Task: estimate the harmonic transition-state theory on optB88-vdW//rev-vdW-DF2 result for the reaction Al(dmap)Cl2* → Al(dmap)Cl* + Cl* on Al-terminated Ni2Al3(10-11) (dmap: 1-dimethylamino-2-propoxide) (remark: the same calculation in rev-vdW-DF2 missed its lab check on barriers).
Answer: log10 of the forward rate coefficient in s⁻¹ at 200 °C 11.8, log10 of the forward rate coefficient in s⁻¹ at 300 °C 12.0, log10 of the forward rate coefficient in s⁻¹ at 400 °C 12.1, log₁₀(k_−1/s⁻¹), reverse step, per site with θ = 1 for each reacting adsorbate, T = 300 °C 8.1 and log10 of the reactive sticking probability at 300 °C 0.0